DFT results

Formula & Symmetry & Case & Functional & Remark & Cell spin magnetic moment [μB] & Largest single-site spin moment (m_max) [μB] \\
\hline
Al₂GaIn₃N₆ & R3 & neutral In vacancy (V_{In}), supercell size: 24 atoms & mTASK & - & 3 & 0.638 \\
CaCrF5 & C2/c & Y substituting for Ca, 1 in 4 & DFT-PBEsol & - & 13 & 2.704 \\
Fr₂SiCl₆ & Fm3̄m & substitutional Se on the Cl site (Se_{Cl}), substituted fraction x = 1/24 & DFT-HSE06 & - & 1 & 0.534 \\
YPS & Pnma & substitutional Sr on the Y site (Sr_{Y}) (site 2 of 2), substituted fraction x = 1/16 & DFT-r2SCAN & doubtful & 0.000 & 0.000 \\